First-principles data

| Compound | Symmetry | Theory | Formation enthalpy [eV atom⁻¹] |
|---|---|---|---|
| Mn(NH3)O | P21/m | r²SCAN+rVV10 | -0.81 |
| Cu3FeS8 | R-3 | DFT (PBE) | -0.20 |